With r²SCAN, we obtain for double perovskite CaO6Sr2Te a lattice thermal conductivity along a at 300 K by the Boltzmann equation in r2SCAN of 2.64 W/(m K), a lattice thermal conductivity along b at 300 K by the Boltzmann equation in r2SCAN of 2.50 W/(m K), a lattice thermal conductivity along c at 300 K by the Boltzmann equation in r2SCAN of 2.86 W/(m K), a free path beyond which half of the heat is carried at 300 K by the Boltzmann equation in r2SCAN of 27.9 nm, a mean lattice thermal conductivity with one isotope of each element at 300 K by the Boltzmann equation in r2SCAN of 2.70 W/(m K) and a share of the heat-carrying phonons' scattering that is by four-phonon collisions at 300 K by the Boltzmann equation in r2SCAN of 12.0 %.
Calculations on HfN2Zn (#156) with r²SCAN yield a density of 9.37 g/cm³, an energy above competing phases of -69 meV/atom and a cohesive energy of 5.55 eV/atom.
With r²SCAN, we obtain for ScNiBC (P4/nmm) a formation energy of -0.6 eV per atom.
Calculations on Hf6CO2 (P-31m) with Eliashberg theory (on r²SCAN's linear response, with PBEsol's spin-orbit correction) yield a Sommerfeld coefficient γ in r2SCAN, with any correction for spin-orbit coupling of 28.88 mJ/(mol K²), a superconducting temperature by anisotropic Eliashberg theory in r2SCAN, with any correction for spin-orbit coupling of 7.2 K, an electron-phonon coupling λ of 0.80, a superconducting temperature by isotropic Eliashberg theory in r2SCAN, with any correction for spin-orbit coupling of 6.7 K, a spread of the superconducting gap over the Fermi surface in r2SCAN, with any correction for spin-orbit coupling of 31 % and a London penetration depth without defects in r2SCAN, with any correction for spin-orbit coupling of 100 nm.
Calculations on Fe6Ge6Zr (#191) with r²SCAN+DMFT at 600 K with a fixed double counting yield a resistivity's change with a tenth of the assumed scattering rate of 13 %, a paramagnet's power factor at 600 K by DMFT of 0.1 μW/(cm K²) and a paramagnet's electronic thermal conductivity at 600 K by DMFT of 11.3 W/(m K).
With HSE, we obtain for Ba3Lu4O9 (#146) (temperature: 300) a lattice thermal conductivity along c at 300 K by the Boltzmann equation in HSE06 of 1.52 W/(m K).
With r²SCAN, we obtain for the (110) surface of HfVGe (I4/mmm) a work function of 4.1 eV.
With r²SCAN, we obtain for the (110) facet of GePd5 (#12) a surface energy of 1.4 J/m².